Calculations on thermal ALD of Ir on Ir(111) from Ir(acac)(CO)2, then H2O (doses: 10 Pa for 2 s then 100 Pa for 10 s, with 5 s purges, acac: acetylacetonate) with a mean-field microkinetic model on r2SCAN+rVV10//rev-vdW-DF2 (worse than guessing on published processes) (remark: this model missed its lab check; the model has no sink for the precursor's carbon, so any that stays limits growth; unlimited, CVD-like growth from an endless supply of gas, with solid C favoured) yield a net Ir growth per cycle (400 °C) of 11 atoms/nm².